DFT results

rSCAN gives ZnAl intermetallic in Fd3̄m (same cell size and shape as LiAl) a calculated energy gap of 0.00 eV.

AM05 predicts that lanthanum ruthenium aluminum oxide (La₂RuAlO₆) in P4/mmm (under 4 GPa) has a calculated energy gap of 0.00 eV.

PBE0@PBE gives lanthanum yttrium aluminum oxide (LaYAl₂O₆) in R32 (+1.5% (101̄0) biaxial strain) (remark: doubtful: the cells may differ in a second way, such as a distortion that only some of them made, so their differences needn't come from the stated change) a calculated energy gap of 6.88 eV.

revTPSS gives copper scandium gallium oxide (Cu₂ScGaO₄) in P3̄m1 (under 3 GPa) a calculated energy gap of 1.14 eV.

PBE0@PBE gives zinc-blende ZnSe in F-43m (at 3 GPa) a calculated energy gap of 3.08 eV. In experiments on ZnSe (F-43m) at ambient pressure, the band gap is 2.71 eV (298 K).

HSE predicts that a 2D slab of ordered Zr₀.₅Ti₀.₅SnS₄ has a calculated energy gap of 0.98 eV.

HSE06@PBE predicts that HgZn₅S₄Se₂ in Cm has a calculated energy gap of 1.83 eV.

GW (G0W0 from PBE) gives lanthanum yttrium oxide in P3m1 (uniaxially strained by -2.25% along [11̄00]) (remark: doubtful: the k-points may have missed a band edge, or a crossing of bands) a calculated energy gap of 5.69 eV.